First-principles data

A surface Mo atom (bonded to 10 Mo, and to 2 C of the adsorbate; level with the adsorbate-free surface's top heavy atom) beside the adsorbed product of the step Mo(CO)6 → Mo(CO)5* + CO* on bare Mo(110) (coverage 0.89 per nm²) was studied in r²SCAN on r²SCAN+rVV10 geometries (remark: the product may have lower forms), where its Bader charge of Mo (ground state) equals 0.38 e and its Bader charge of Mo (with the core hole, counting its charge) equals -0.09 e.